First-principles data

formula; space group; case; theory; remark; highest phonon wavenumber at q = 0 (without LO–TO splitting) [cm^-1]
In5Cu; P-3m1; -; HSE06; without LO-TO splitting; 165
Cr8Al3B; P422, No. 89; fixed W8Al3B cell; HSE06; without LO-TO splitting; 557
BaPdAs2; Cmcm, No. 63; -; r²SCAN; without LO-TO splitting; 188
MgAl; Pm-3m, No. 221; -; r²SCAN; without LO-TO splitting; 281
Ti2SnC; R3m; -; PBEsol; without LO-TO splitting; 630
CdZn2In2O6; R3m, No. 160; -3% (11-20) biaxial strain; HSE06; without LO-TO splitting; 695
Fe4PdPt3; I4/mmm, No. 139; -; r²SCAN; without LO-TO splitting; 247
AgGaSnS4; I-4, No. 82; -; PET-OMAD-S (machine-learned potential); without LO-TO splitting; 344
Al2SiTe; I-42d, No. 122; -; LDA; without LO-TO splitting; 471
MnRhF6; R-3; -; PET-OMat-S (machine-learned potential); "not the ground state; without LO-TO splitting"; 526
Sr2PdPtAs2; Pc, No. 7; -; PBEsol; without LO-TO splitting; 223
VW3; Immm, No. 71; -; PBEsol; without LO-TO splitting; 299